Task: estimate the r2SCAN result for the Al_Sn defect (9-fold site) in Y3NiSn5 (space group P31m, no. 157) (1 out of 15).
Answer: a 7.674 Å, c 4.242 Å, average of the 9 shortest interatomic distances from the doping site 3.065 Å and lattice volume change on a per-atom basis -1.581 %

Task: estimate the PBEsol result for the W_Pu defect in fcc PuH2 (1 out of 8) (remark: not the ground state).
Answer: a 5.118 Å, average of the 8 shortest interatomic distances from the doping site 1.891 Å and lattice volume change on a per-atom basis -7.133 %

Q: What does r2SCAN give for K2TiF5 (space group Immm, no. 71)?
A: The a is 4.065 Å, the lattice constant b is 5.885 Å, the c is 11.30 Å, the mass density is 2.715 g/cm³, the mean distance to the closest neighbouring atom is 2.135 Å and the shortest nearest-neighbor distance is 1.955 Å.

Task: estimate the r2SCAN result for Bi substituting for Si in KLaSiSe4 (space group P21) (1 in 4).
Answer: a 7.025 Å, lattice constant b 7.170 Å, c 9.052 Å, average of the 4 shortest interatomic distances from the doping site 2.684 Å and lattice volume change on a per-atom basis 4.026 %

Task: estimate the r2SCAN result for Co substituting for Ru (site 4 of 5) in Ru4Ir (space group P-6m2) (4.17% Co).
Answer: a 2.706 Å, c 21.44 Å, average of the 12 shortest interatomic distances from the doping site 2.651 Å and lattice volume change on a per-atom basis -0.786 %

Q: What does r2SCAN give for Hf5TaC6 (space group C2/m)?
A: The a is 5.640 Å, the lattice constant b is 9.771 Å, the c is 5.641 Å, the mass density is 12.98 g/cm³, the mean distance to the closest neighbouring atom is 2.281 Å and the interaxial angle β in the conventional cell is 109.5 °.

Q: What does r2SCAN give for the Cs_Ba defect (next to 12 Ag and 6 Au) in Ba2Au5Ag5 (space group Pmmm, no. 47) (1 out of 4)?
A: The a is 4.542 Å, the lattice constant b is 5.815 Å, the c is 10.30 Å, the average of the 18 shortest interatomic distances from the doping site is 3.640 Å and the lattice volume change on a per-atom basis is 1.068 %.

Q: What does PBEsol give for Ir2Ni (space group I4/mmm)?
A: The a is 2.680 Å and the c is 10.78 Å.

Task: estimate the r2SCAN+D3(BJ) result for the Ir_Hf defect in HfS3 (space group P21/m, no. 11) (12.5% Ir doping).
Answer: a 5.015 Å, lattice constant b 3.625 Å, c 9.141 Å, average of the 8 shortest interatomic distances from the doping site 2.683 Å and lattice volume change on a per-atom basis 1.319 %

Q: What does r2SCAN give for the Sn_Ga defect (site 1 of 2) in In5Ga2As7 (space group Cm, no. 8) (1 out of 6)?
A: The a is 7.385 Å, the lattice constant b is 4.267 Å, the c is 24.38 Å, the average of the 4 shortest interatomic distances from the doping site is 2.710 Å and the lattice volume change on a per-atom basis is 1.655 %.

Task: estimate the r2SCAN result for ordered Zr0.5Ti1.5Ge (space group I4mm, no. 107).
Answer: a 3.751 Å and c 14.67 Å

Q: What does r2SCAN give for In2AlAsSb2 (space group P3m1)?
A: The a is 4.437 Å and the c is 21.78 Å.

Q: What does r2SCAN give for the Cd_Ga defect (site 3 of 3) in InGa5Sb6 (space group P-4m2, no. 115) (1 out of 10)?
A: The a is 4.388 Å, the c is 18.84 Å, the average of the 4 shortest interatomic distances from the doping site is 2.775 Å and the lattice volume change on a per-atom basis is 1.285 %.

Task: estimate the r2SCAN result for the Ru_Ir defect in IrAlF6 (space group R-3, no. 148) (1 out of 4).
Answer: a 4.884 Å, c 13.16 Å, average of the 6 shortest interatomic distances from the doping site 2.001 Å and lattice volume change on a per-atom basis 0.283 %

Task: estimate the PBEsol result for Co2NiCu (space group I-4m2, no. 119).
Answer: a 3.511 Å, c 6.895 Å, mass density 9.384 g/cm³, mean distance to the closest neighbouring atom 2.460 Å and shortest nearest-neighbor distance 2.460 Å

Task: estimate the r2SCAN result for the Re_In defect in PtIn2 (space group Fm-3m, no. 225) (1 out of 16).
Answer: a 6.372 Å, average of the 4 shortest interatomic distances from the doping site 2.595 Å and lattice volume change on a per-atom basis -1.464 %

Task: estimate the r2SCAN result for the Zr_Sc defect in Sc2InF7 (space group Cmmm, no. 65) (1 out of 8).
Answer: a 6.568 Å, lattice constant b 10.82 Å, c 4.090 Å, average of the 7 shortest interatomic distances from the doping site 2.130 Å and lattice volume change on a per-atom basis 1.625 %

Task: estimate the PBEsol result for the Mn_Fe defect in Fe2Co3Pt4 (space group C2/m, no. 12) (12.5% Mn doping).
Answer: a 8.270 Å, lattice constant b 3.750 Å, c 7.871 Å, average of the 12 shortest interatomic distances from the doping site 2.649 Å and lattice volume change on a per-atom basis 0.186 %

Task: estimate the r2SCAN result for the Zn_Ga defect (site 4 of 4) in ScGa4Al3N8 (space group Cm, no. 8) (1 out of 8).
Answer: a 11.69 Å, lattice constant b 3.184 Å, c 11.10 Å, average of the 4 shortest interatomic distances from the doping site 1.996 Å and lattice volume change on a per-atom basis 0.334 %

Q: What does r2SCAN give for Au3AgSn3 (space group R-3, no. 148)?
A: The a is 8.112 Å and the c is 17.41 Å.

Q: What does rev-vdW-DF2 give for the Se_S defect (3-fold site) in Sb2STe2 (space group Cm, no. 8) (1 out of 6)?
A: The a is 7.255 Å, the lattice constant b is 4.188 Å, the c is 19.73 Å, the average of the 3 shortest interatomic distances from the doping site is 2.874 Å and the lattice volume change on a per-atom basis is 0.711 %.

Q: What does r2SCAN give for the Bi_Te defect (site 1 of 3) in Mg2CdTe3 (space group Cc, no. 9) (1 out of 18)?
A: The a is 7.918 Å, the lattice constant b is 13.83 Å, the c is 8.000 Å, the average of the 4 shortest interatomic distances from the doping site is 2.898 Å and the lattice volume change on a per-atom basis is 0.591 %.

Task: estimate the r2SCAN result for the Ge_Al defect (6-fold site) in θ-Al2O3 (1 out of 12).
Answer: a 11.94 Å, lattice constant b 2.942 Å, c 5.647 Å, average of the 6 shortest interatomic distances from the doping site 2.083 Å and lattice volume change on a per-atom basis 2.990 %

Task: estimate the r2SCAN result for ZrPd3 (space group Pm-3m, no. 221).
Answer: a 4.002 Å

Q: What does PBEsol give for CaRuO3 (space group R-3c, no. 167)?
A: The a is 5.481 Å, the c is 12.85 Å, the mass density is 5.636 g/cm³, the mean distance to the closest neighbouring atom is 2.028 Å and the shortest nearest-neighbor distance is 1.971 Å.

Task: estimate the PBEsol result for Sb substituting for Si in SiBi3S6 (space group Cmc21) (1 in 4).
Answer: a 10.94 Å, lattice constant b 13.74 Å, c 6.544 Å, average of the 4 shortest interatomic distances from the doping site 2.660 Å and lattice volume change on a per-atom basis 0.478 %

Q: What does r2SCAN give for Nb substituting for Hf in Hf4Co7Ge6 (space group Im-3m) (1 in 8) (remark: doubtful: the cells may be in different spin or electronic states, so their differences needn't come from the stated change)?
A: The a is 7.820 Å, the average of the 12 shortest interatomic distances from the doping site is 2.766 Å and the lattice volume change on a per-atom basis is 1.593 %.

Q: What does r2SCAN give for the Ti_Sn defect in stannite Cu2HgSnS4 (1 out of 4)?
A: The a is 5.567 Å, the c is 10.85 Å, the average of the 4 shortest interatomic distances from the doping site is 2.305 Å and the lattice volume change on a per-atom basis is -1.462 %.

Q: What does HSE06 give for the H_O defect (site 5 of 5) in monoclinic Y2O3 (1 out of 18)?
A: The a is 13.75 Å, the lattice constant b is 3.544 Å, the c is 8.615 Å, the average of the 5 shortest interatomic distances from the doping site is 2.488 Å and the lattice volume change on a per-atom basis is 0.417 %.

Q: What does PBEsol give for a (001) surface slab of ordered Ta0.8Nb0.2C (thickness: approx. 9 Å)?
A: The a is 7.022 Å, the mean distance to the closest neighbouring atom is 2.124 Å and the separation of the outermost nuclei along the surface normal is 6.792 Å.

Q: What does r2SCAN give for Ta substituting for Zr (next to 12 Co, 1 Nb and 3 Zr) in Zr3NbCo8 (space group R3m) (16.7% Ta)?
A: The a is 4.793 Å, the c is 23.48 Å, the average of the 16 shortest interatomic distances from the doping site is 2.832 Å and the lattice volume change on a per-atom basis is -0.955 %.

Q: What does r2SCAN give for the Ge_Ga defect (next to 2 Ca, 8 Ga and 2 Ir) in CaIrGa4 (space group Pmma, no. 51) (1 out of 16)?
A: The a is 7.875 Å, the lattice constant b is 4.031 Å, the c is 6.903 Å, the average of the 12 shortest interatomic distances from the doping site is 2.931 Å and the lattice volume change on a per-atom basis is 0.029 %.